First-principles data

Cs₂SiH₆ (Fm3̄m), -2% [001] uniaxial strain
functional: MS2
remark: doubtful
directionally averaged hole effective mass (harmonic mean): 2.093 m0

Si2H6O2S (Cmcm)
functional: MGGAC
directionally averaged hole effective mass (harmonic mean): 2.137 m0

RbAlSe₂O₈ (P3̄m1), at 8 GPa
functional: DFT-PBEsol
remark: doubtful
directionally averaged hole effective mass (harmonic mean): 2.566 m0

Cs₂InCl₅ (P4/mmm)
functional: DFT-PBEsol
remark: doubtful
directionally averaged hole effective mass (harmonic mean): 1.571 m0